First-principles data

Formula  Symmetry  System  Method  Enthalpy difference with respect to the P$\bar{6}$m2 structure [meV/atom]
LaY  R$\bar{3}$m  under an applied pressure of 4 GPa  PET-MAD-S 1.6 (machine-learned potential)  19.19